## (NH4)2Zn2P6O18·8H2O [P-1]
r2SCAN+rVV10 results
B/G: 2.36
longitudinal speed of sound: 5.14 km s⁻¹
shear wave velocity: 2.67 km s⁻¹
mean sound speed: 2.99 km s⁻¹
Debye characteristic temperature: 424 K
theoretical minimum κL: 1.3 W m⁻¹ K⁻¹

## La₃CuAg₂ intermetallic [P4/mmm]
r²SCAN results
remark: metallic, and in good metals electrons carry most of the heat
B/G: 2.90
longitudinal speed of sound: 3.31 km s⁻¹
shear wave velocity: 1.61 km s⁻¹
mean sound speed: 1.81 km s⁻¹
Debye characteristic temperature: 180 K
theoretical minimum κL: 0.41 W m⁻¹ K⁻¹

## Ba3Mg4Au4 [Immm]
r²SCAN results
remark: metallic, and in good metals electrons carry most of the heat
B/G: 2.39
longitudinal speed of sound: 3.00 km s⁻¹
shear wave velocity: 1.56 km s⁻¹
mean sound speed: 1.74 km s⁻¹
Debye characteristic temperature: 173 K
theoretical minimum κL: 0.38 W m⁻¹ K⁻¹

## Ba4CaAl5Sn [P-6m2]
r²SCAN results
remark: metallic, and in good metals electrons carry most of the heat
B/G: 1.42
longitudinal speed of sound: 4.00 km s⁻¹
shear wave velocity: 2.41 km s⁻¹
mean sound speed: 2.67 km s⁻¹
Debye characteristic temperature: 254 K
theoretical minimum κL: 0.50 W m⁻¹ K⁻¹

## LaCu₂Zn₅ intermetallic [Immm]
r²SCAN results
remark: metallic, and in good metals electrons carry most of the heat
B/G: 3.14
longitudinal speed of sound: 4.09 km s⁻¹
shear wave velocity: 1.93 km s⁻¹
mean sound speed: 2.17 km s⁻¹
Debye characteristic temperature: 253 K
theoretical minimum κL: 0.67 W m⁻¹ K⁻¹

## Ca8Ag2Ga [C2/m]
r²SCAN results
remark: metallic, and in good metals electrons carry most of the heat
B/G: 2.42
longitudinal speed of sound: 3.74 km s⁻¹
shear wave velocity: 1.93 km s⁻¹
mean sound speed: 2.16 km s⁻¹
Debye characteristic temperature: 203 K
theoretical minimum κL: 0.42 W m⁻¹ K⁻¹

## Ca₃Pt₂ intermetallic [R3̄]
r²SCAN results
remark: metallic, and in good metals electrons carry most of the heat
B/G: 2.19
longitudinal speed of sound: 3.50 km s⁻¹
shear wave velocity: 1.87 km s⁻¹
mean sound speed: 2.09 km s⁻¹
Debye characteristic temperature: 212 K
theoretical minimum κL: 0.47 W m⁻¹ K⁻¹

## potassium sodium iridium oxide K₂Na₂IrO₄ [P2₁/c]
r²SCAN results
B/G: 2.40
longitudinal speed of sound: 4.23 km s⁻¹
shear wave velocity: 2.19 km s⁻¹
mean sound speed: 2.45 km s⁻¹
Debye characteristic temperature: 291 K
theoretical minimum κL: 0.76 W m⁻¹ K⁻¹

## barium magnesium gallium germanide Ba₂MgGa₄Ge₃ [P4̄m2]
r²SCAN results
remark: metallic, and in good metals electrons carry most of the heat
B/G: 2.22
longitudinal speed of sound: 3.76 km s⁻¹
shear wave velocity: 1.99 km s⁻¹
mean sound speed: 2.23 km s⁻¹
Debye characteristic temperature: 231 K
theoretical minimum κL: 0.52 W m⁻¹ K⁻¹

## ScTiCu₄Sn₂ intermetallic [P4/mmm]
r²SCAN results
remark: metallic, and in good metals electrons carry most of the heat
B/G: 2.55
longitudinal speed of sound: 4.79 km s⁻¹
shear wave velocity: 2.43 km s⁻¹
mean sound speed: 2.72 km s⁻¹
Debye characteristic temperature: 324 K
theoretical minimum κL: 0.86 W m⁻¹ K⁻¹

## La4IrPt2 [C2/m]
r²SCAN results
remark: metallic, and in good metals electrons carry most of the heat
B/G: 2.72
longitudinal speed of sound: 2.61 km s⁻¹
shear wave velocity: 1.30 km s⁻¹
mean sound speed: 1.45 km s⁻¹
Debye characteristic temperature: 139 K
theoretical minimum κL: 0.30 W m⁻¹ K⁻¹

## C10H10N2NaO4ReS2 [P-1]
r2SCAN+rVV10 results
B/G: 2.15
longitudinal speed of sound: 3.32 km s⁻¹
shear wave velocity: 1.78 km s⁻¹
mean sound speed: 1.99 km s⁻¹
Debye characteristic temperature: 269 K
theoretical minimum κL: 0.79 W m⁻¹ K⁻¹